formula  space group  theory  result
CaOsB  P4/nmm  GGA-PBEsol  V/N 21 Å^3/atom
CaZn2O3  R3m, No. 160  r²SCAN  electron density-of-states effective mass 0.317 m_e; effective electron mass mn* in the direction of lowest mass 0.296 m_e; electron effective mass in the heaviest direction 0.399 m_e; energy separation to the next conduction band at the CBM 2.58 eV; density of states effective mass of holes mdh 4.591 m_e; smallest principal effective mass of holes 3.043 m_e